Simulation summary

r2SCAN + T-matrix and Boltzmann transport run on InAs (indium(III) arsenide), molybdenum at the indium position, 1 × 10^20 defects per cm^3, each with charge +1 and 2 unpaired electrons, no phonon scattering by free carriers (remark: this method missed its lab check on dopants that give free carriers; leaves out scattering by the defect's spin or reorientation; the host's gap nearly or wholly closes in this functional) finished: mean phonon-defect scattering rate at 0.5 THz (mass perturbation only) = 0.0017 ns⁻¹, mean phonon-defect scattering rate at 1 THz (mass perturbation only) = 0.049 ns⁻¹, mean phonon-defect scattering rate at 1.5 THz (mass perturbation only) = 0.98 ns⁻¹, mean phonon-defect scattering rate at 2 THz (mass perturbation only) = 1.6 ns⁻¹
harmonic transition-state theory on optB88-vdW//rev-vdW-DF2 run on the reaction SiCH3* → CH3* + Si* on Si-terminated IrSi(011) (axes b < a < c) precovered with 12.7 Si per nm², 1.57 nm² cell (remark: the same calculation in rev-vdW-DF2 missed its lab check on clean surfaces' barriers; the surface itself rearranges) finished: log10(kf/s⁻¹) at 200 °C = -3.4, log10(kf/s⁻¹) at 300 °C = -0.5, log10(kf/s⁻¹) at 400 °C = 1.5, log10 of the reverse rate coefficient in s⁻¹ per surface site at 300 °C, for unit coverages of the reacting species = -2.8
DFT (PBEsol) run on TiO2/SnO2 superlattice (rutile phase, (101) stacking), alternating 3 and 1 cation planes, zero stress, space group Pc, ideal rutile axes (remark: not checked against measurements; the rutile cell can't hold a distortion that may lower it; functionals disagree on whether it's polar; undoped rutile TiO2 comes out much too soft) finished: mean Ti polar displacement along the a axis = 0.022 Å, average polar displacement of Ti along b = 0.000 Å, average polar displacement of Ti along c = 0.013 Å
r2SCAN meta-GGA run on CoSi2 (cobalt disilicide) (Fm-3m), one excess Ge atom, kick-out configuration on an Co site finished: q_Bader(Ge) = -0.70 e, Ge magnetic moment = 0 μ_B, Ω_rel = 14.5 Å^3, closest Ge-Co contact = 2.40 Å, closest Ge-Si contact = 2.47 Å
LAK on r2SCAN geometries run on amorphous Ga-Zn oxide (Ga:Zn = 2:1), H atom (neighbours Ga at 1.52 Å (which has 3 O); nearest O at 2.54 and 2.80 Å) at an O vacancy holding one H (charge -1; as H on metal; the missing O was bonded to 3 Ga; nearest metals Ga at 1.6 Å, Ga at 1.7 Å, Ga at 2.2 Å, Zn at 3.3 Å and Ga at 3.5 Å) (remark: such values missed their lab check, which had only other elements; a learned potential made the glass; metals trap two of the electrons) finished: C_Q (e²qQ/h) of ²H = 0.089 MHz, electric-field-gradient (EFG) asymmetry η = 0.02
HSE06-D3(BJ)//r2SCAN+rVV10 with a ωB97M-V cluster correction run on OH-covered a-SiO2 with 4.1 OH sites per nm², reaction (O)2Ta(NMe2)3* + H2O → (O)2Ta(NMe2)2(OH)* + HNMe2 (co-reactant's ligand exchange; following O-H* + Ta(NMe2)5 → O-Ta(NMe2)4* + HNMe2 and then O-H* + O-Ta(NMe2)4* → (O)2Ta(NMe2)3* + HNMe2; the grafted Ta is bonded to two O of the surface), cell area 1.45 nm² (remark: not checked against measurements; one patch of a glass that a learned potential made) finished: binding energy of the reactant to the surface (negative if bound) = -0.74 eV, E(separated products) − E(separated reactants) = -0.33 eV, energy of reaction with all products still adsorbed, relative to the isolated reactants = -1.43 eV, energy change on desorption of the product molecule (adsorbed → gas) = 1.09 eV
r2SCAN+rVV10//rev-vdW-DF2 run on dissociation of adsorbed HCOOH into adsorbed HCOO and H on Cl-precovered Ru(0001) (5.9 Cl atoms per nm²), supercell area of 1.02 nm² (remark: not checked against measurements) finished: reaction energy with each species adsorbed separately = -0.78 eV
HSE06 on r2SCAN geometries run on amorphous In-Ga-Zn-O (In:Ga:Zn = 2:3:1), H atom (neighbours Ga at 1.65 Å (which has 3 O), In at 1.95 Å (5 O); nearest O at 2.58 and 2.62 Å) at an O vacancy with one H 3.0 Å away (charge 0; as H on metal; the missing O was bonded to 2 In, 1 Ga and 1 Zn; the metals nearest to the vacant site are In at 1.9 Å, In at 2.0 Å, In at 2.6 Å, In at 2.9 Å and In at 3.4 Å) (remark: not checked against measurements; a learned potential made the glass; the structure isn't a minimum in HSE06; this form is never the stable one in HSE06) finished: A_iso(¹H) = 11.9 MHz, weakest principal hyperfine coupling to the hydrogen-1 nucleus = 10.1 MHz, ¹H hyperfine coupling tensor principal component (intermediate in magnitude) = 10.6 MHz, principal value of A(¹H) with the largest magnitude = 14.9 MHz